Q: What does DD-PBE0 on HSE06 geometries give for a complex of substitutional Ga and substitutional Ga in diamond cubic silicon [Fd-3m, No. 227] (charge -1, spin 1/2, about D3d symmetry, nucleus: Si with 4 Si at 2.36 Å, 4.39 Å from the atom with the most spin, mean of 6 alike) (remark: the isotropic part lacks core polarization)?
A: The isotropic ²⁹Si hyperfine coupling a is 1.62 MHz and the axial ²⁹Si hyperfine coupling b (A∥ = a + 2b) is -0.23 MHz.